Computed values

At the HSE06-D3(BJ) level, the band of the bend of OH bonded to two Al (the 2nd highest in wavenumber of 4 such; 2 modes per cell) at the reacting site before the step O-H* + SiMe3Cl → O-SiMe3* + HCl on hydroxylated α-Al2O3(0001), with 15.3 bridging OH per nm² (1.4 nm² cell) (remark: not checked against measurements) shows an infrared intensity (per cell, field normal to the surface) of 19 km/mol.
At the GGA-PBEsol level, the band of the twist of SiH2 bonded to C and Ge (mixed with the rock of CH3 bonded to Si; one mode per cell) at the reacting site after the step SiH3CH3(g) → SiH2CH3* + H* (at the two atoms of one dimer (bare Si and bare Ge)) on pristine Si(001)(2×1) (in-plane cell area of 2.4 nm²) (remark: not checked against measurements; the product may have lower forms; rough, from few k-points) shows an infrared intensity (per cell, summed over both in-plane directions) of 60 km/mol.
According to GGA-PBEsol, the band of the rock of SiH2 bonded to two O (mixed with the bend of OH bonded to Si; one mode per cell) at the reacting site after the step O-SiH3* + H2O → O-SiH2(OH)* + H2 (earlier: SiH3(NiPr2) binds at O-H and loses NiPr2 as HNiPr2) on α-cristobalite SiO2(101) with 4.9 single silanols per nm² (1.6 nm² cell) (remark: not checked against measurements; the product may have lower forms; rough, from few k-points) has an infrared intensity (per cell, summed over both in-plane directions) of 110 km/mol.
At the rev-vdW-DF2 level, the band of the bend of OH bonded to Hf (mixed with the bend of OH bonded to two Hf; the lower in wavenumber of 2 such; one mode per cell) at the reacting site after the step O-H* + HfI4 → O-HfI3* + HI on hydroxylated monoclinic HfO2(-111), with 2.3 terminal OH and 2.3 bridging OH per nm² (1.3 nm² cell) (remark: not checked against measurements; the product may have lower forms) shows an infrared intensity (per cell, field normal to the surface) of 21 km/mol.
According to GGA-PBEsol, the band of the La-F stretch of F bonded to three La (one mode per cell) on fluorinated hexagonal La2O3(0001), with 15.0 F per nm² (in-plane cell area of 1.2 nm²) (remark: not checked against measurements; one of several forms of this termination; less sure, as it couples to atoms that were held; rough, from few k-points) has an infrared intensity (per cell, summed over both in-plane directions) of 200 km/mol.
According to GGA-PBEsol, the band of the symmetric C-H stretch of CH3 bonded to Si (3 modes per cell) at the reacting site after the step O-H* + SiMe3(NMe2) → O-SiMe3* + HNMe2 on (2×1)-reconstructed Ge(100) surface with each dimer capped by one OH and one H and all OH on the same side of the row (in-plane cell area of 1.3 nm²) (remark: not checked against measurements; the product may have lower forms) has an infrared intensity (per cell, field normal to the surface) of 1.1 km/mol.
At the GGA-PBEsol level, the band of the twist of NH2 bonded to two Si (mixed with the Mo-N stretch of N bonded to Mo and Si; the higher in wavenumber of 2 such; one mode per cell) at the reacting site after the step N-H* + MoF6 → N-MoF5* + HF on β-Si3N4(0001) with 6.0 NH2/nm² and 6.0 NH/nm² (in-plane cell area of 1.5 nm²) (remark: not checked against measurements; the product may have lower forms; rough, from few k-points) shows an infrared intensity (per cell, summed over both in-plane directions) of 120 km/mol.
According to r2SCAN+rVV10, the band of the Al-O stretch of OH bonded to Al (mixed with the motion of the slab's own bonds; 8 modes per cell) on AlN(0001) with H2O on one quarter of the topmost Al atoms and OH on all the others (in-plane cell area of 1.0 nm²) (remark: not checked against measurements; the slab has an unscreened polarization field; noisy force constants) has an infrared intensity (per cell, field normal to the surface) of 7.4 km/mol.
At the rev-vdW-DF2 level, the band of the rock of CH3 bonded to Si (the highest in wavenumber of 3 such; 3 modes per cell) at the reacting site after the step O-H* + SiMe3(NMe2) → O-SiMe3* + HNMe2 on hydroxylated monoclinic ZrO2(-111), with 4.5 bridging OH per nm² (1.3 nm² cell) (remark: not checked against measurements; the product may have lower forms) shows an infrared intensity (per cell, field normal to the surface) of 16 km/mol.